r²SCAN gives Co2YSi (space group Cmcm) an average volume per atom of 15.4 Å³/atom.